Computed values

With r2SCAN+rVV10, we obtain for wurtzite Al0.75Sc0.25N with Zn on 2.08% of the cation sites and Zr on 2.08% of the cation sites (stress-free, one quasi-random Al34Sc12ZrZnN48 cell) a calculated density of 3.485 g/cm^3, an effective polar phonon frequency for E ⊥ c of 616 1/cm and an effective polar phonon frequency along c of 508 1/cm.